First-principles data

strontiofluorite (SrF$_2$), (111) facet, film thickness 10.1 Å by PBEsol => electron affinity (EA) 1.42 eV
stishovite (SiO2) (P42/mnm), (100) surface, 8.4 Å film by PBE => electron affinity (EA) 3.93 eV [measured: SiO2 (amorphous): electron affinity = 0.9 eV (300 K, approximate)]
theta-Al$_2$O$_3$ (C2/m, no. 12), (110) facet, film thickness 11.4 Å by PBE => electron affinity (EA) 3.19 eV [measured: Al2O3 (amorphous): electron affinity = 3 eV]
monoclinic HfO$_2$, (010) facet, film thickness 5.2 Å by PBEsol => electron affinity (EA) 1.95 eV [measured: HfO2 (phase not stated): electron affinity = 2.7 eV]
InI, (001) surface slab, approx. thickness 12 Å, K instead of the outermost In by RPBE+D3 => electron affinity (EA) 1.91 eV
BiSb$_3$S$_3$Te$_3$, neutral S vacancy (next to 2 Bi and 1 Sb) in a sheet, 20 atoms per supercell by r²SCAN (remark: doubtful) => electron affinity (EA) 4.33 eV
InN, (10$\bar{1}$0) surface slab, ≈12-Å-thick layer by PBE0@PBE => electron affinity (EA) 4.92 eV
monoclinic TiZrS$_4$ (P2$_1$/m, no. 11), (010) facet, film thickness 3.7 Å by PBEsol => electron affinity (EA) 4.99 eV